Computed values

Hf1 O4 Zr1 (Pc), Hf-site Si (Si_Hf), net magnetization 1 μB (q = +1), 0 μB (q = 0) by HSE (remark: it has rearranged away from the named sites) => donor level (+1/0) above E_v 1.04 eV, donor level (+1/0) below E_c 4.58 eV
(CH₃)_Se in free-standing monolayer 2H-MoSe₂ by r²SCAN+rVV10+SOC (remark: the same atoms are lower as another defect; such values missed their lab check) => donor level (+1/0) above E_v 0.73 eV, donor level (+1/0) below E_c 0.73 eV, defect level ε(+1/0) with respect to the vacuum level -4.75 eV, acceptor level (0/−1) above E_v 1.54 eV, acceptor level (0/−1) below E_c -0.08 eV, defect level ε(0/-1) with respect to the vacuum level -3.94 eV
w-AlN, Al-site Na (Na_Al), net magnetization 1 μB (q = -1), 0 μB (q = -2) by r²SCAN (remark: this method missed its lab check) => double acceptor level (−1/−2) above E_v 1.38 eV, double acceptor level (−1/−2) below E_c 3.52 eV
Si-I, substitutional Te dopant next to a substitutional In dopant (Te_Si–In_Si), net magnetization 0 μB (q = +1), 1 μB (q = 0) by r²SCAN (remark: depends on the cell's size; this method missed its lab check) => donor level (+1/0) above E_v 0.72 eV, donor level (+1/0) below E_c 0.05 eV
4H-SiC, Si-site Mg next to Si-site Mg (Mg_Si–Mg_Si), hexagonal and quasi-cubic Si sites, net spin 5 μB at charge +1 and 4 μB at charge 0, metastable configuration at charge 0 by HISS (remark: the spin is unsure; this method missed its lab check) => donor level (+1/0) above E_v 0.46 eV, donor level (+1/0) below E_c 3.22 eV
Aurivillius-phase SrBi₂Ta₂O₉ (Cmc2₁), Ta-site In (In_Ta) by HSE (remark: the host's gap is unsure) => transition level (0/−2) above E_v 0.84 eV, transition level (0/−2) below E_c 2.92 eV
α-quartz SiO₂ (P3₂21), H interstitial next to Si-site Al (Hᵢ–Al_Si), net magnetization 1 μB (q = -1), 0 μB (q = -2) by HISS (remark: one charge is never the lowest (negative U); the pair isn't bound at some charges; this method missed its lab check) => double acceptor level (−1/−2) above E_v 6.66 eV, double acceptor level (−1/−2) below E_c 2.31 eV
β-Ga₂O₃, O self-interstitial next to Ga-site In (Oᵢ–In_Ga), energetically preferred configuration in each charge state by r²SCAN (remark: the pair may not be bound; not checked against measurements) => transition level (0/−2) above E_v 2.13 eV, pressure dependence of the (0/-2) level above E_V, d(E_T − E_V)/dP 0 meV/GPa, ∂(E_CBM − ε(0/-2))/∂P 45 meV/GPa
Cd1 Mg3 Te4 (P4̄3m), Mg-site Ni (Ni_Mg), ordered phase of the alloy by r²SCAN+rVV10 with HSE06 band edges (remark: spin-orbit coupling matters here, and is left out; less sure for a partly filled d or f shell; the host's gap may be too narrow; this method missed its lab check) => donor level (+1/0) above E_v 0.39 eV, donor level (+1/0) below E_c 2.36 eV, acceptor level (0/−1) above E_v 1.84 eV, acceptor level (0/−1) below E_c 0.91 eV
wurtzite GaN (P6₃mc), Ga-site Cd next to Ga-site Ca (Cd_Ga–Ca_Ga), μ_tot(q = -1) = 1 μB, μ_tot(q = -2) = 0 μB, q = -2 in a metastable atomic configuration by HSE (remark: the pair isn't bound at some charges) => double acceptor level (−1/−2) above E_v 1.33 eV, double acceptor level (−1/−2) below E_c 1.88 eV
CaF2 (Fm-3m), Ga on Ca's site by DD-RSH-CAM (remark: the host's gap may be too wide; this method missed its lab check) => transition level (−1/−3) above E_v 12.14 eV, transition level (−1/−3) below E_c 1.20 eV, transition level (−3/−4) above E_v 12.16 eV, transition level (−3/−4) below E_c 1.19 eV
Al3 Ga1 P4 (P4̄3m), Al-site Ru (Ru_Al), ordered phase of the alloy by r²SCAN with HSE06 band edges (remark: less sure for a partly filled d or f shell; a charge may not be stable) => double acceptor level (−1/−2) above E_v 2.29 eV, double acceptor level (−1/−2) below E_c 0.02 eV
single F-for-S substitution in a freestanding 2H-WS₂ monolayer strained in plane to ε_xx = ε_yy = +4% by r²SCAN+rVV10+SOC (remark: such values missed their lab check) => donor level (+1/0) above E_v 0.30 eV, donor level (+1/0) below E_c 0.68 eV, defect level ε(+1/0) with respect to the vacuum level -5.37 eV
rhombohedral LaAlO₃, O-site N next to Al-site Mg (N_O–Mg_Al), energetically preferred configuration in each charge state by HSE (remark: not checked against measurements) => transition level (+4/+3) above E_v 0.14 eV
zinc blende GaAs (F4̄3m), Ga-site Sn next to As-site N (Sn_Ga–N_As), energetically preferred configuration in each charge state by r²SCAN => acceptor level (0/−1) above E_v 0.91 eV, pressure dependence of the (0/-1) level above E_V, d(E_T − E_V)/dP 23 meV/GPa, ∂(E_CBM − ε(0/-1))/∂P 88 meV/GPa
anatase (TiO₂), Ti-site Sn (Sn_Ti), net magnetization 1 μB (q = +1), 0 μB (q = 0) by DD-r²SCAN (remark: the host itself traps this carrier about as well) => donor level (+1/0) above E_v 0.80 eV, donor level (+1/0) below E_c 3.17 eV
C (Fd3̄m), substitutional Au dopant (Au_C), net magnetization 2 μB (q = +1), 3 μB (q = 0) by HSE (remark: the spin is unsure) => donor level (+1/0) above E_v 1.69 eV, donor level (+1/0) below E_c 3.61 eV
LiNbO3-type LiTaO₃, W interstitial (Wᵢ) by r²SCAN with HSE06 band edges (remark: a lower state may be missing; spin-orbit coupling matters here, and is left out; less sure for a partly filled d or f shell; the host's gap is unsure; the guest may have taken a host atom's site) => transition level (+2/0) above E_v 4.26 eV, transition level (+2/0) below E_c 1.18 eV
Mg1 O2 Zn1 (Pmc2₁), Zn-site Pb (Pb_Zn), ordered phase of the alloy by G₀W₀@r²SCAN + r²SCAN relaxation energies (remark: spin-orbit coupling matters here, and is left out; an unsure finite-size correction; the host's gap may be too narrow; not converged with the cell's size; not checked against measurements) => double donor level (+2/+1) above E_v 1.69 eV
Al7 N8 Sc1 (Cm), Mo interstitial (Moᵢ), ordered phase of the alloy by r²SCAN with HSE06 band edges (remark: a lower state may be missing; less sure for a partly filled d or f shell; the host's gap may be too narrow) => acceptor level (0/−1) above E_v 5.21 eV, acceptor level (0/−1) below E_c 0.14 eV
extra Sc atom in organosilicate glass (SiCOH) with one methyl group to each Si, energetically preferred site of each cell, arithmetic mean over cells by PBEsol on r²SCAN geometries (remark: not checked against measurements; the glass is a bond-switching model) => double donor level (+2/+1) above E_v 1.19 eV, donor level (+1/0) above E_v 4.41 eV
tetragonal MgF₂, Mg-site Mn (Mn_Mg) by r²SCAN with HSE06 band edges (remark: less sure for a partly filled d or f shell; an unsure finite-size correction; the host's gap may be too narrow; this method missed its lab check) => double donor level (+2/+1) above E_v 1.71 eV, double donor level (+2/+1) below E_c 7.76 eV
Os on Pt's site in free-standing monolayer 1T-PtS2 by rev-vdW-DF2 (remark: such values missed their lab check) => double acceptor level (−1/−2) above E_v 2.40 eV, double acceptor level (−1/−2) below E_c -0.64 eV, defect level ε(-1/-2) with respect to the vacuum level -4.16 eV
Al7 Ga1 N8 (Cm), Pt interstitial (Ptᵢ), ordered phase of the alloy by DD-RSH-CAM (remark: a lower state may be missing; spin-orbit coupling matters here, and is left out; less sure for a partly filled d or f shell; this method missed its lab check) => transition level (+4/+3) above E_v 0.96 eV, transition level (+4/+3) below E_c 5.03 eV, transition level (+3/+1) above E_v 1.52 eV, transition level (+3/+1) below E_c 4.46 eV
Zn2SnO4 (P4122), Ru on Sn's site by r²SCAN with HSE06 band edges (remark: less sure for a partly filled d or f shell; the host's gap may be too narrow) => donor level (+1/0) above E_v 2.04 eV, donor level (+1/0) below E_c 1.23 eV
beta-Si₃N₄, H interstitial next to N-site O (Hᵢ–O_N), N site in a shell of 3 Si, mean radius 1.73 Å, charge states -1 and -2 with net moments of 1 μB and 0 μB respectively, the -2 state being metastable by r²SCAN (remark: one charge is never the lowest (negative U); the pair isn't bound at some charges; this method missed its lab check) => double acceptor level (−1/−2) above E_v 4.77 eV, double acceptor level (−1/−2) below E_c 0.22 eV
sapphire (Al₂O₃), Al-site As (As_Al), net magnetization 0 μB (q = 0), 1 μB (q = -1) by DD-r²SCAN => acceptor level (0/−1) above E_v 6.90 eV, acceptor level (0/−1) below E_c 3.25 eV
amorphous MgAl₂O₄ with one added Ni atom, energetically preferred site of each cell, arithmetic mean over cells by r²SCAN (remark: not checked against measurements; a learned potential made the glass; charge or spin leaves the guest in some cells; inside a band) => triple donor level (+3/+2) above E_v -0.51 eV
amorphous WO₃ with one added Ru atom, energetically preferred site of each cell, arithmetic mean over cells by r²SCAN+rVV10 on r²SCAN geometries (remark: not checked against measurements; a learned potential made the glass) => transition level (+4/+3) above E_v 1.33 eV, triple donor level (+3/+2) above E_v 1.94 eV
alpha-As₂Te₃, As-site Nb (Nb_As), Wyckoff position 4i, 6-fold coordinated by Te, average bond length 2.87 Å by r²SCAN+rVV10 with HSE06 band edges (remark: spin-orbit coupling matters here, and is left out; less sure for a partly filled d or f shell; this method missed its lab check) => double donor level (+2/+1) above E_v 0.36 eV, double donor level (+2/+1) below E_c 0.40 eV
sinoite (Si₂N₂O), antisite N on the O sublattice next to antisite N on the O sublattice (N_O–N_O), energetically preferred configuration in each charge state by DD-r²SCAN (remark: not checked against measurements) => double donor level (+2/+1) above E_v 0.87 eV, pressure dependence of the (+2/+1) level above E_V, d(E_T − E_V)/dP -5 meV/GPa, ∂(E_CBM − ε(+2/+1))/∂P 68 meV/GPa
OH on Se's site in free-standing monolayer WSe2 (2H) under 2% biaxial compression by r²SCAN+rVV10 (remark: such values missed their lab check) => donor level (+1/0) above E_v 1.14 eV, donor level (+1/0) below E_c 0.63 eV, defect level ε(+1/0) with respect to the vacuum level -4.13 eV, acceptor level (0/−1) above E_v 1.70 eV, acceptor level (0/−1) below E_c 0.07 eV, defect level ε(0/-1) with respect to the vacuum level -3.57 eV